formula  space group  functional  result
Ta2Nb6V  P-1  DFT (r2SCAN)  maximum ρλ over the transport axes 9.24 ×10⁻¹⁶ Ω m²
Y₃PtZn₃  Imm2  DFT (r2SCAN)  maximum ρλ over the transport axes 45.5 ×10⁻¹⁶ Ω m²; transport spin polarisation 0.0 %